| crystal | symmetry | system | functional | calculated E_gap [eV] |
|---|---|---|---|---|
| barium strontium tin sulfide (Ba2Sr2SnS5) | P1, no. 1 | P1 order with 44% unlike pairs | vdW-DF2 | 1.88 |
| Hf2NbS3Te3 | P3m1, no. 156 | -1% biaxial strain in the (0001) plane | HSE06+D3(BJ) | 0.00 |
| ordered Hf0.5Ti0.5S2 | P-3m1, no. 164 | - | HSE06+D3(BJ) | 0.89 |
| 2H-CuAlO2 | - | - | DD-r2SCANH | 3.82 |